Calculated properties

According to DFT-r2SCAN, ZnMgCa₂ (space group #123) has an imaginary part of the interband dielectric function at 3 eV of 5.0 and an imaginary part of the interband dielectric function at 5 eV of 2.7.

At the DFT-r2SCAN level, Sc₃N₂S (space group #164) shows an imaginary part of the interband dielectric function at 3 eV of 2.3 and an imaginary part of the interband dielectric function at 5 eV of 7.8.